Simulation summary

DFT-PBEsol gives a (100) slab of Co2Cu5 (space group #71) (4.9 Å film) a maximum local spin moment of 1.728 μB. DFT-r2SCAN predicts that a Ru substitutional on Pd in B20 PdAl (1 in 16) has a lattice parameter along the a axis of 4.862 angstrom, an average distance from the dopant site to its 13 nearest neighbors of 2.768 angstrom and a relative change in volume per atom of -0.186 %.